{"formula": "Y₂Fe₆Co₆P₇", "sg": "#174", "xc": "r2SCAN meta-GGA", "electrons per atom (filled shells, P 3p)": 3.7, "band centre from the Fermi level (filled shells, P 3p) [eV]": -5.32}
{"formula": "ScNiAs2", "sg": "P4/nmm", "xc": "r2SCAN meta-GGA", "shear modulus [GPa]": 50.2, "Young's modulus [GPa]": 130, "Poisson ratio": 0.29, "density [g/cm³]": 6.42, "hydrostatic bulk modulus [GPa]": 105, "universal anisotropy index": 0.10}
{"formula": "CsIr₂Sb₂", "sg": "#139", "xc": "r²SCAN+rVV10", "resistivity times mean free path along worst axis [×10⁻¹⁶ Ω m²]": 98.6}
{"formula": "CsWCl6", "sg": "R-3", "xc": "HSE06 hybrid DFT", "sizes of the largest moments within atomic spheres (W) [μB]": 0.60}